Fe2B3 (P63/mmc)
functional: r²SCAN
ρλ along the worst axis: 24.9 ×10⁻¹⁶ Ω m²

Ga2Mn3Dy3Si (P-62m)
functional: r²SCAN
ρλ along the worst axis: 117 ×10⁻¹⁶ Ω m²

InRh3Mn2 (Cmmm)
functional: r²SCAN
ρλ along the worst axis: 50.7 ×10⁻¹⁶ Ω m²

Ga2AgCa6 (P42/mnm)
functional: r²SCAN
ρλ along the worst axis: 80.7 ×10⁻¹⁶ Ω m²

Au4MgCa2Si3 (P-4m2)
functional: r²SCAN
ρλ along the worst axis: 14.4 ×10⁻¹⁶ Ω m²

SnZn2Y (P4/mmm)
functional: r²SCAN
ρλ along the worst axis: 15.4 ×10⁻¹⁶ Ω m²

Pt2Mg3La (Immm)
functional: r²SCAN
ρλ along the worst axis: 35.6 ×10⁻¹⁶ Ω m²

CaVMnP2 (I-4m2)
functional: r²SCAN
ρλ along the worst axis: 41.5 ×10⁻¹⁶ Ω m²
spin polarization of the current: -88 %

Ir5LaP2 (Immm)
functional: r²SCAN
ρλ along the worst axis: 29.4 ×10⁻¹⁶ Ω m²

Al4Ti2Zr (I4/mmm)
functional: r²SCAN
ρλ along the worst axis: 20.4 ×10⁻¹⁶ Ω m²

Ga3Co2Y (P6/mmm)
functional: r²SCAN
ρλ along the worst axis: 54.0 ×10⁻¹⁶ Ω m²

RuCu2Zn8 (C2/m)
functional: r²SCAN
ρλ along the worst axis: 20.4 ×10⁻¹⁶ Ω m²
spin polarization of the current: 21 %

NiCuAuZn (Pmmm)
functional: r²SCAN
ρλ along the worst axis: 21.7 ×10⁻¹⁶ Ω m²

AlFeHf (Imma)
functional: r²SCAN
ρλ along the worst axis: 22.1 ×10⁻¹⁶ Ω m²
spin polarization of the current: 16 %

Nb2MoCo (P4/mmm)
functional: r²SCAN
ρλ along the worst axis: 11.4 ×10⁻¹⁶ Ω m²
spin polarization of the current: 13 %

Ni4SrGe4 (I4/m)
functional: r²SCAN
ρλ along the worst axis: 59.3 ×10⁻¹⁶ Ω m²

BaTa4O6 (P4/mmm)
functional: r²SCAN
ρλ along the worst axis: 31.1 ×10⁻¹⁶ Ω m²

Ga3PtSr3Ge2 (P-62m)
functional: r²SCAN
ρλ along the worst axis: 48.0 ×10⁻¹⁶ Ω m²

Pt6Y2Si (C2/m)
functional: r²SCAN
ρλ along the worst axis: 23.6 ×10⁻¹⁶ Ω m²

Ga3AuLa4 (Pmm2)
functional: r²SCAN
ρλ along the worst axis: 40.1 ×10⁻¹⁶ Ω m²

Pt4Ba2Ge3Sb (P-4m2)
functional: r²SCAN
ρλ along the worst axis: 70.0 ×10⁻¹⁶ Ω m²

Hf3C2P (P63/mmc)
functional: r²SCAN
ρλ along the worst axis: 108 ×10⁻¹⁶ Ω m²

Cu4Ni2Zr3 (P-62m)
functional: r²SCAN
ρλ along the worst axis: 23.4 ×10⁻¹⁶ Ω m²

EuLaH5 (I41md)
functional: r²SCAN
ρλ along the worst axis: 95.7 ×10⁻¹⁶ Ω m²
spin polarization of the current: -29 %